DFT results

PET-OMat-S+D3(BJ) (machine-learned potential) run on ordered LiBr₀.₅I₀.₅ (0 1 0) in Cm, film 10.8 angstroms in thickness finished: surface energy σ = 0.28 J/m^2
HSE06 run on ZrRuAl (101̄0) in P6̄2m, film 21.0 angstroms in thickness (remark: doubtful: it includes the strain energy of another functional's geometry) finished: surface energy σ = 1.86 J/m^2